Simulation summary

Bi replacing Ge (Bi<sub>Ge</sub>) in cubic Sc<sub>4</sub>Rh<sub>7</sub>Ge<sub>6</sub> (Im-3m, cubic) (doped with 8.33% bismuth) was studied in HSE12s, where its D(E) averaged from about 0.4 eV below to about 0.4 eV above E<sub>F</sub> equals 0.320 states/eV per atom.
Zn substituting for Ti in α-Ti (P63/mmc) (1 in 36) was studied in hybrid DFT (HSE06), where its D(E) averaged from about 0.4 eV below to about 0.4 eV above E<sub>F</sub> equals 0.656 states/eV per atom.
Nb substituting for Ta in TaPtS2Se2 (P3m1) (1 in 4) was studied in DFT (LDA), where its D(E) averaged from about 0.4 eV below to about 0.4 eV above E<sub>F</sub> equals 0.325 states/eV per atom.
Within optPBE-vdW, monoclinic Ta<sub>6</sub>WMo<sub>5</sub> (C2/m, monoclinic) is found to have a D(E) averaged from about 0.4 eV below to about 0.4 eV above E<sub>F</sub> of 0.731 states/eV per atom.
monoclinic Pd<sub>12</sub>SnBiAs<sub>2</sub> (P2/m, monoclinic) was studied in DFT (PBEsol), where its D(E) averaged from about 0.4 eV below to about 0.4 eV above E<sub>F</sub> equals 0.582 states/eV per atom.
Within DFT (r2SCAN), Ir replacing Ru (Ir<sub>Ru</sub>) (site 1 of 2) in tetragonal Ru<sub>2</sub>CoNiAl<sub>4</sub> (P4/mmm, tetragonal) (substitution level 1/8) is found to have a D(E) averaged from about 0.4 eV below to about 0.4 eV above E<sub>F</sub> of 0.231 states/eV per atom.
Y replacing Ba (Y<sub>Ba</sub>) in monoclinic Ba<sub>2</sub>Ti<sub>6</sub>O<sub>13</sub> (C2/m, monoclinic) (substitution level 1/4) was studied in DFT (r2SCAN), where its D(E) averaged from about 0.4 eV below to about 0.4 eV above E<sub>F</sub> equals 0.318 states/eV per atom.
A neutral Si interstitial in La2CoSi (R3m) (28-atom cell) was studied in DFT (r2SCAN), where its D(E) averaged from about 0.4 eV below to about 0.4 eV above E<sub>F</sub> equals 1.040 states/eV per atom.
monoclinic InGa<sub>3</sub>AsSb<sub>3</sub> (Pm, monoclinic) was studied in DFT (PBEsol), where its D(E) averaged from about 0.4 eV below to about 0.4 eV above E<sub>F</sub> equals 0.077 states/eV per atom.
Within DFT (r2SCAN), Sb replacing Si (Sb<sub>Si</sub>) (site 2 of 3) in cubic Fe<sub>11</sub>Si<sub>5</sub> (Pm-3m, cubic) (doped with 10% antimony) is found to have a D(E) averaged from about 0.4 eV below to about 0.4 eV above E<sub>F</sub> of 0.760 states/eV per atom, a spin polarization around the Fermi energy of -32.13 %, a total magnetization of the cell of 41.24 Bohr magnetons and a maximum site-projected spin moment of 2.729 Bohr magnetons.
tetragonal Ti<sub>2</sub>AlSn (P4/mmm, tetragonal) was studied in r2SCAN+rVV10, where its D(E) averaged from about 0.4 eV below to about 0.4 eV above E<sub>F</sub> equals 0.665 states/eV per atom.
Within DFT (PBEsol), Hf3Nb3Sn2 (R-3) is found to have a D(E) averaged from about 0.4 eV below to about 0.4 eV above E<sub>F</sub> of 1.054 states/eV per atom.
Within hybrid DFT (HSE06), a neutral As vacancy defect (Vac<sub>As</sub>) in monoclinic ordered AlP<sub>0.5</sub>As<sub>0.5</sub> (C2/m, monoclinic) (32 atoms per supercell) is found to have a D(E) averaged from about 0.4 eV below to about 0.4 eV above E<sub>F</sub> of 0.106 states/eV per atom.
Within hybrid DFT (HSE06), monoclinic Sr<sub>3</sub>Zn<sub>2</sub>Sn<sub>4</sub> (C2/m, monoclinic) is found to have a D(E) averaged from about 0.4 eV below to about 0.4 eV above E<sub>F</sub> of 0.187 states/eV per atom.
monoclinic Mn<sub>3</sub>Ga<sub>2</sub>Al (P2/m, monoclinic) was studied in BEEF-vdW, where its D(E) averaged from about 0.4 eV below to about 0.4 eV above E<sub>F</sub> equals 0.549 states/eV per atom, its spin polarization around the Fermi energy equals -33.38 % and its maximum site-projected spin moment equals 2.596 Bohr magnetons.
Within DFT (LDA), a neutral Pt vacancy defect (Vac<sub>Pt</sub>) in trigonal PtNiCuAl<sub>3</sub> (P3m1, trigonal) (36 atoms per supercell) is found to have a D(E) averaged from about 0.4 eV below to about 0.4 eV above E<sub>F</sub> of 0.272 states/eV per atom.